{"formula": "BaTaRhO6", "sg": "P312", "xc": "MACE-MPA-0 (machine-learned potential)", "elastic modulus C44 [GPa]": 28.15, "Poisson's ratio ν_H in the Hill approximation": 0.327, "v_L (polycrystal) [km s⁻¹]": 4.488, "transverse sound velocity v_t of the polycrystalline aggregate [km s⁻¹]": 2.275, "Debye temperature Θ_D from the average sound velocity [K]": 301.4}
{"formula": "BeSnPAs", "sg": "Cc", "xc": "PBEsol", "V/N [Å³/atom]": 20.7}
{"formula": "kyanite (Al2SiO5)", "case": "ε_[100] = -1.6%, uniaxial", "measured": "unstrained Al2SiO5 (kyanite, P-1): band gap 9.4 eV (300 K, normal-incidence specular reflectance)", "xc": "PBE0@PBE", "calculated smallest direct gap [eV]": 8.695}
{"formula": "C16H4F6P2O2", "sg": "P-1", "xc": "HSE06+D3(BJ)", "V/N [Å³/atom]": 12.1}
{"formula": "Mn6FeInO2", "sg": "#225", "case": "ε_biax = -3.6% in the (001) plane, all other strains zero", "xc": "PBEsol+DMFT", "max. long-lived d moment (PM state) [μ_B]": 3.461, "largest instantaneous d-shell magnetic moment [μ_B]": 3.641}
{"formula": "Mg3Pt2In2", "sg": "#166", "xc": "optPBE-vdW", "V/N [Å³/atom]": 19.8}
{"formula": "Y3Ni4Ge4", "sg": "#71", "xc": "PBEsol", "V/N [Å³/atom]": 16.3}
{"formula": "MgNbCo4Ga2", "sg": "#123", "xc": "PBEsol+DMFT", "calculated energy band gap [eV]": 0.00}
{"formula": "Ca4PdS6", "sg": "#167", "xc": "PBEsol", "remark": "doubtful", "mean electronic dielectric constant ε_∞": 12.94, "long-wavelength refractive index n_∞ averaged over polarisation directions": 3.598}
{"formula": "V2Se3Te", "sg": "P-6m2", "xc": "r2SCAN", "average DOS within approximately ±0.4 eV of the Fermi level [states/eV per atom]": 0.325, "near-E_F spin polarization [%]": 10.54, "highest spin moment of any atom [μ_B]": 1.190}
{"formula": "TiWCoAl6", "sg": "P2", "xc": "r2SCAN", "density ρ [g/cm³]": 5.660, "mean nearest-neighbor separation [angstrom]": 2.558, "lattice parameter along the a axis [angstrom]": 4.754, "b [angstrom]": 6.700, "unit cell dimension c [angstrom]": 4.799, "angle between the a and c axes of the conventional cell [degrees]": 119.7}
{"formula": "BaHfAsPO8", "sg": "#8", "case": "+2.4% (100) biaxial strain", "xc": "PBEsol", "remark": "doubtful", "hole effective mass (harmonic mean over directions) [mₑ]": 3.045}
{"formula": "Pb2SSe", "case": "sheet", "xc": "WC", "remark": "doubtful", "E_vac − E_CBM [eV]": 3.04}
{"formula": "Au2Bi3", "sg": "P63/mmc", "xc": "PET-OMat-S (machine-learned potential)", "V/N [Å³/atom]": 28.0}
{"formula": "Co6Fe3Al2In", "sg": "#71", "case": "under uniaxial strain of -2.25% in the [100] direction, other dimensions fixed", "xc": "HSE06", "magnetic moment [μB per atom]": 1.38}
{"formula": "La2AlLuO6", "sg": "#6", "case": "ε_[001] = +2%, uniaxial", "xc": "r2SCAN", "electron effective mass m* [mₑ]": 0.55}
{"formula": "MgCrCo2B4", "sg": "Pmmm", "xc": "RPA@PBEsol", "remark": "doubtful: it includes the strain energy of another functional's geometry", "formation energy per atom [eV per atom]": -0.23}
{"formula": "LuCu6N8", "sg": "Fm-3m", "xc": "PBEsol", "V/N [Å³/atom]": 12.4}
{"formula": "hafnium digermanide (HfGe2)", "sg": "#139", "xc": "PBEsol", "average DOS within approximately ±0.2 eV of the Fermi level [states/eV per atom]": 0.777, "average v_F [10⁵ m/s]": 4.876, "energy relative to the Cmcm phase [meV per atom]": 214.2}
{"formula": "Cd2AuGaSe4", "sg": "I-42m", "case": "on the lattice of Mg2AuGaSe4", "xc": "r2SCAN", "mean nearest-neighbor separation [angstrom]": 2.467, "mean Cd-site bond distance (CN = 4) [angstrom]": 2.604}
{"formula": "In2W3O12", "sg": "Pbcn", "case": "+1.5% biaxial strain in the (001) plane", "xc": "HSE06", "calculated energy band gap [eV]": 6.12}
{"formula": "ZnCuAl4O8", "sg": "#216", "case": "under 8 GPa", "xc": "PBEsol+U", "magnetic moment [μB per atom]": 0.07}
{"formula": "TiCu6Al6", "sg": "#71", "xc": "r2SCAN", "V/N [Å³/atom]": 13.5}
{"formula": "PbAg2SnS4", "sg": "Imma", "xc": "HSE06", "calculated energy band gap [eV]": 0.00}